| Compound | Symmetry | Case | Functional | Remark | Result | lab value |
|---|---|---|---|---|---|---|
| cubic AlLaO₃ | - | biaxially strained by +1.5% in the (110) plane | GW (G₀W₀@PBEsol) | - | computed band gap 4.7 eV | unstrained AlLaO3 (amorphous): band gap = 5.6 eV |
| Ge₂PBr | - | free-standing 2D crystal, biaxial in-plane strain ε = -1% | DFT-LDA | - | electron affinity 4.5 eV | - |
| Ge₂SSe | #166 | - | GGA-PBEsol | - | bulk modulus 69 GPa | - |
| GaInPAs | #156 | uniaxial strain ∥ [0001]: -3%, transverse dimensions constant | GGA-PBE | without LO-TO splitting | highest zone-center phonon frequency 343 cm-1 | - |
| L12 Pt₃Fe | #221 | - | AM05 | not the ground state | density of states within about 0.2 eV of the Fermi level 1.099 states/eV per atom; mean Fermi velocity 3.180 10⁵ m/s; spin polarisation near the Fermi level -38.02 %; largest spin moment on one atom 3.255 μB | ordered moment = 3.3 μB (for Fe) |
| AlCl3 | - | sheet, +1% biaxial strain in its plane | GGA-PBEsol | doubtful | mean electron effective mass 1.52 m_e | - |
| NiTiSi₄ | #166 | - | PET-OMat-S (machine-learned potential) | without LO-TO splitting | highest zone-center phonon frequency 391 cm-1 | - |
| wurtzite SiC | - | starting from the wurtzite structure | PBE0 | - | computed band gap 3.9 eV | band gap = 3.2 eV (2H) |
| ZnMgNBr | #160 | under 1.5 GPa pressure | r²SCAN+rVV10 | - | mean electron effective mass 0.19 m_e | - |
| ZrAs₂ | #62 | in the unit cell of ZrP₂ | GGA-PBE | - | density of states within about 0.4 eV of the Fermi level 0.200 states/eV per atom | - |
| Sn₂CO₆ | #21 | - | mBJ | doubtful | hole mass (harmonic mean over directions) 6.872 m_e | - |
| Cd₅STe₄ | #139 | - | PET-OMat-S (machine-learned potential) | - | volume 28 Å³/atom | - |